Calculated properties

r2SCAN meta-GGA run on (V_O + H) complex near the interface of a HfO₂/SiO₂ stack on a Si(001) substrate (model 2), a-SiO₂, 1.0 Å from interface 1 = upper Si(001) surface in contact with SiO₂ (remark: one site in one model; shallow levels aren't counted) finished: stable charge state q for EF = EV (Si) = 1 e, stable charge state at the Si CBM = 0.00 e
TASK run on interstitial H atom near the interface of a SiO₂ layer on Si(111), 0.8 Å into the Si from interface 1, bonded to 2 Si at charge +1, bonded to 1 Si at charge -1 (remark: one site in one model; shallow levels aren't counted; its depth differs with its charge) finished: stable charge state q for EF = EV (Si) = 1 e, stable charge state at the Si CBM = -1 e